Compound	Symmetry	Case	Theory	Result
NbRh	Cmmm	-	r2SCAN	average DOS within approximately ±0.2 eV of the Fermi level 0.879 states/eV per atom; mean Fermi velocity ⟨vF⟩ 4.021 10⁵ m/s; Drude plasma energy ħω_p averaged over directions 5.684 eV; (ρλ)_avg over directions 7.702 10⁻¹⁶ Ω m²
TiPtNi2	Cmcm, no. 63	-	PBEsol	average DOS within approximately ±0.2 eV of the Fermi level 0.290 states/eV per atom; VRH shear modulus G 99.27 GPa; E_VRH 260.7 GPa; VRH Poisson's ratio 0.313; speed of sound (longitudinal, polycrystalline) 5.518 km/s; polycrystalline transverse sound velocity 2.879 km/s
Cu2ZrP2	P-3m1	-	PBEsol	average DOS within approximately ±0.2 eV of the Fermi level 0.145 states/eV per atom; VRH shear modulus G 63.31 GPa; E_VRH 165.9 GPa; C11 256.5 GPa; C12 91.10 GPa; C13 92.65 GPa
CoPt2Al4	R-3m, no. 166	(0001)-plane biaxial strain: -1.2%	LDA	average DOS within approximately ±0.2 eV of the Fermi level 0.188 states/eV per atom
TaNbFe	Imma, no. 74	-	LAK	average DOS within approximately ±0.2 eV of the Fermi level 0.834 states/eV per atom
Ti4N3O	Cmmm, no. 65	-	r2SCAN	average DOS within approximately ±0.2 eV of the Fermi level 0.380 states/eV per atom
ZrNbSiC	P63mc, no. 186	cell parameters taken from ZrNbAlC	HSE06	average DOS within approximately ±0.2 eV of the Fermi level 0.329 states/eV per atom
Sc2HfNbGe2	P-4m2, no. 115	cell parameters taken from Sc2TiNbGe2	PBEsol	average DOS within approximately ±0.2 eV of the Fermi level 0.842 states/eV per atom